First-principles data

[r2SCAN] cubic Sc3GaO (Pm-3m, #221): shear modulus = 74 GPa, Young's modulus = 182 GPa
[r2SCAN] orthorhombic Sc4InSe6 (Cmcm, #63): bulk modulus = 52 GPa
[r2SCAN+U] monoclinic Bi2MnTiO6 (Pc, #7): largest atomic moment = 4.11 μB, magnetisation = 0.00 T, lead of parallel spins over the best other order = -1 meV per magnetic atom
[HSE06 fit to orders] monoclinic TiNbVO6 (Pc, #7), transition: either: Curie-Weiss temperature by the fit to orders in HSE06 = -7 K